{"compound": "tetragonal ordered Na2Cd0.5Hg0.5SnSe4", "space_group": "#111", "method": "HSE06 hybrid DFT", "excess enthalpy over a mechanical mixture of I-42m Na2HgSnSe4 and I-42m Na2CdSnSe4 [meV per atom]": 0.083}
{"compound": "trigonal BaZrPd2Sb2", "space_group": "#164", "system": "(11-20) facet, t_film = 4.6 Å", "method": "r2SCAN meta-GGA", "mean nearest-neighbour distance [Å]": 2.795, "z_max − z_min of the slab's atomic positions [Å]": 2.753, "min. internuclear distance [Å]": 2.591}
{"compound": "rhombohedral ordered Sc0.8In0.2N", "space_group": "#166", "system": "neutral missing N atom (v_N) (site 3 of 3), periodic cell with 30 atoms", "method": "r2SCAN meta-GGA", "mean outward NN displacement Δr around the defect [Å]": 0.048, "maximum atomic displacement in the host lattice [Å]": 0.117}
{"compound": "orthorhombic Y4Nb2Ir8GaSi5", "space_group": "#35", "system": "distant pair", "method": "r2SCAN meta-GGA", "d_min(Ga–Ga) [Å]": 5.805}
{"compound": "rhombohedral Bi2PoSe2", "space_group": "#160", "method": "vdW-DF-C09", "volume [Å3/atom]": 30.9}
{"compound": "monoclinic CuZrBr6", "space_group": "#5", "method": "HSE06+D3(BJ)", "remark": "doubtful", "calculated maximum gap around the Fermi energy [eV]": 1.892}
{"compound": "rhombohedral Ca2BiS", "space_group": "#166", "system": "(11-20) facet, t_film = 6.0 Å", "method": "r2SCAN meta-GGA", "remark": "doubtful", "near-Fermi-level density of states (DOS, window half-width ≈ 0.2 eV) [states/eV per atom]": 0.441}
{"compound": "monoclinic Sb2STe2", "space_group": "#10", "method": "TPSS", "calculated Eg [eV]": 0.19}